Computed values

[r2SCAN] Cs₂PdTe₂ (space group #55), palladium-site gold, 1 of 8 replaced: unit-cell parameter a = 7.034 Å, unit-cell edge length b = 13.46 Å, cell parameter along the c axis = 4.102 Å, average distance from the impurity site to the 4 nearest atoms = 2.787 Å, volume change per atom = 0.844 %
[PET-OMat-S (machine-learned potential)] Co8Si (space group I4/mmm), Fe substituting for Co (next to 11 Co and 1 Si), 1 in 24: energy of substitution = -0.03 eV
[vdW-DF3-opt2] SrPdIn (space group #62), (001)-oriented surface, t_film = 4.2 Å: E_vac − EF = 2.80 eV
[r2SCAN] Mg₃Cd₃S₄Te₂ (space group #8), magnesium-site zinc (site 1 of 3), 1 of 9 replaced: energy of substitution = 1.48 eV
[PBEsol] Mg₂Ir₃Zn₆ (space group #12): N(E) within ~0.4 eV of EF = 0.387 states/eV per atom
[LDA] MgCd₂ZnTe₃S (space group #8): me* = 0.10 m_0
[HISS] Zr₆VGa₂, film with its surfaces parallel to the (101̄0) planes, thickness: approx. 13 Å, indexing: ordered cell: calculated E_gap = 0.00 eV
[HSE06] Ti₂Cu₃ (space group #139): calculated E_gap = 0.00 eV
[HSE06] HfZr₂Cu (space group #123), (110)-oriented surface, t_film = 6.7 Å (remark: doubtful: it includes the strain energy of another functional's geometry): E_surf = 1.79 J/m2
[r2SCAN+SOC] YIrSi (space group #62), (010)-oriented surface, t_film = 4.2 Å (remark: doubtful: it includes the strain energy of another functional's geometry): E_surf = 1.64 J/m2
[r2SCAN] chalcopyrite AgGaTe₂, silver-site ruthenium, 1 of 8 replaced: unit-cell parameter a = 6.358 Å, cell parameter along the c axis = 12.02 Å, average distance from the impurity site to the 4 nearest atoms = 2.558 Å, volume change per atom = -1.055 %
[HSE06] In₃N₂P (space group #9), phosphorus-site germanium, 1 of 6 replaced (remark: doubtful: it includes the strain energy of another functional's geometry): energy of substitution = 1.92 eV